{"compound": "isolated Ta adatom on Cu(110) under 3% biaxial tensile strain", "method": "transition-state theory on r2SCAN+rVV10", "remark": "not checked against measurements; the adatom is metastable, as it's lower once it enters or rearranges the surface; the prefactor is assumed, and may be tenfold off; only a scale, as the barrier is under 3 kT", "rate per path of exchange with a surface atom (400 °C) [s⁻¹]": 1.8e+11}